With PBEsol, we obtain for ZrRuCoGa in F-43m (remark: without LO-TO splitting) a highest phonon wavenumber at q = 0 (without LO–TO splitting) of 228 cm-1.
With PET-MAD-S 1.6+D3(BJ) (machine-learned potential), we obtain for C26H10F4S4 in P21/c (at 0.5 GPa) (remark: without LO-TO splitting) a highest phonon wavenumber at q = 0 (without LO–TO splitting) of 3220 cm-1.